{"compound": "Ta2AlC MAX phase", "space_group": "P63/mmc", "system": "at 5 GPa", "method": "CHGNet 0.3.0 (machine-learned potential)", "volume [Å³/atom]": 14.1}
{"compound": "Mg4CdTe5", "space_group": "P3m1", "method": "PET-MAD-S 1.6 (machine-learned potential)", "volume [Å³/atom]": 34.1}